With r²SCAN+rVV10, we obtain for a free-standing (101) film of 6 cation layers cut from tetragonal (P42/nmc) HfO2 (indexed on a 3.6 × 3.6 × 5.2 Å cell, with 2 H2O taken up on each face, doped with 2 Gd for Hf and 1 O vacancy per 45 Å² cell, dopants in the middle layers) (remark: not checked against measurements; the doped film is only metastable) an average effective coordination number of Gd of 7.65, an average length of the bonds formed by gadolinium of 2.352 Å, an average Bader charge of Gd of 2.13 e, a shortest Gd–Gd distance of 3.72 Å, a d<sub>min</sub>(Gd–V_O) of 4.06 Å and a change in bond vectors far from the dopant atoms (mean) of 0.14 Å.
With r²SCAN+rVV10, we obtain for an isolated TiO<sub>2</sub>(101) slab of 6 cation layers cleaved from bulk anatase (I41/amd) (2×1 cell, bare, doped with 2 Gd for Ti and 1 O vacancy per 39 Å² cell, dopants in the second cation layer) (remark: not checked against measurements) an average effective coordination number of Gd of 5.6, an average length of the bonds formed by gadolinium of 2.279 Å, an average Bader charge of Gd of 2.16 e, a shortest Gd–Gd distance of 3.53 Å, a d<sub>min</sub>(Gd–V_O) of 0.70 Å and a change in bond vectors far from the dopant atoms (mean) of 0.04 Å.